Computed values

| formula | symmetry | theory | volume per atom [Å3/atom] |
|---|---|---|---|
| Nb4Ti | C2/m, no. 12 | SG4 | 17 |